Calculated properties

r2SCAN meta-GGA gives F on O's site next to a vacancy of O in α-quartz SiO2 in P3221 (net spin 1 μB at charge +2 and 0 μB at charge +1, in a metastable form at charge +1) (remark: one charge is never the lowest (negative U); the pair isn't bound at some charges; such values missed their lab check) a spectral width of the emission at T = 0 K (e⁻ capture, initial q = +2) of 0.67 eV.

HISS gives the Mg-vacancy pair (Mg<sub>Hf</sub>–V<sub>O</sub>) in m-HfO<sub>2</sub> (on O bonded to 3 Hf at 2.08 Å on average, magnetization 0 μB per cell at charge 0 and 1 μB per cell at charge -1, not the lowest-energy form at charge 0) (remark: the host also self-traps holes; such values missed their lab check) a PL FWHM (0 K, hole capture, initial charge -1) of 0.53 eV.

r2SCAN meta-GGA gives the Ca-vacancy pair (Ca<sub>Al</sub>–V<sub>Al</sub>) in AlN (total spin moment of 0 μB in the 0 charge state and 1 μB in the -1 charge state) (remark: a lower electronic state was found; the spin is unsure; such values missed their lab check) a spectral width of the emission at T = 0 K (e⁻ capture, initial q = 0) of 0.62 eV and a PL FWHM (0 K, hole capture, initial charge -1) of 0.46 eV.

DD-r²SCAN gives the Sc-H pair (Sc<sub>Si</sub>–H<sub>i</sub>) in 4H-SiC (Si k-site, spin moment 1 μB at q = -1, 0 μB at q = -2, not the ground-state structure at q = -1 but a metastable one) (remark: one charge is never the lowest (negative U); such values missed their lab check) a spectral width of the emission at T = 0 K (e⁻ capture, initial q = -1) of 0.54 eV and a PL FWHM (0 K, hole capture, initial charge -2) of 0.33 eV.

HISS predicts that Ga on P's site in zinc-blende GaP in F-43m (net spin 1 μB at charge -1 and 0 μB at charge -2) (remark: such values missed their lab check) has a spectral width of the emission at T = 0 K (e⁻ capture, initial q = -1) of 0.22 eV and a PL FWHM (0 K, hole capture, initial charge -2) of 0.20 eV.

HISS gives the vacancy-vacancy pair (V<sub>Ge</sub>–V<sub>Ge</sub>) in Ge (total spin moment of 1 μB in the -1 charge state and 2 μB in the -2 charge state) (remark: the spin is unsure; such values missed their lab check) a PL FWHM (0 K, hole capture, initial charge -2) of 0.06 eV.

HSE06 hybrid DFT predicts that the P-vacancy pair (P<sub>Si</sub>–V<sub>Si</sub>) in zinc-blende Si<sub>0.5</sub>Ge<sub>0.5</sub> (chemically ordered alloy, total spin moment of 0 μ_B in the +1 charge state and 1 μ_B in the 0 charge state) (remark: the same atoms are lower as another defect; the spin is unsure; such values missed their lab check) has a spectral width of the emission at T = 0 K (e⁻ capture, initial q = +1) of 0.09 eV.

HISS predicts that F on O's site next to interstitial H in HfZrO4 in Pc (on the O site with 1 Hf + 2 Zr neighbours at a mean 2.11 Å, net spin 0 μB at charge +2 and 1 μB at charge +1) (remark: one charge is never the lowest (negative U); the pair isn't bound at some charges; the host also self-traps holes; such values missed their lab check) has a PL FWHM (0 K, hole capture, initial charge +1) of 0.58 eV.

DD-r²SCAN predicts that Be on Ga's site next to a vacancy of As in zinc-blende GaAs in F-43m (net spin 0 μB at charge +2 and 1 μB at charge +1) (remark: one charge is never the lowest (negative U); such values missed their lab check) has a spectral width of the emission at T = 0 K (e⁻ capture, initial q = +2) of 0.13 eV.

r2SCAN meta-GGA gives Au substituting for Zn (Au<sub>Zn</sub>) in ZnSe (total spin moment of 1 μB in the 0 charge state and 0 μB in the -1 charge state) (remark: such values missed their lab check) a spectral width of the emission at T = 0 K (e⁻ capture, initial q = 0) of 0.13 eV and a PL FWHM (0 K, hole capture, initial charge -1) of 0.12 eV.

HISS predicts that the Au-Li pair (Au<sub>Si</sub>–Li<sub>i</sub>) in Si (total spin moment of 2 μB in the 0 charge state and 1 μB in the -1 charge state) (remark: the spin is unsure; such values missed their lab check) has a PL FWHM (0 K, hole capture, initial charge -1) of 0.11 eV.

r2SCAN meta-GGA gives antisite P on the In sublattice (P<sub>In</sub>) in InP (total spin moment of 0 μB in the +2 charge state and 1 μB in the +1 charge state) (remark: such values missed their lab check) a PL FWHM (0 K, hole capture, initial charge +1) of 0.20 eV.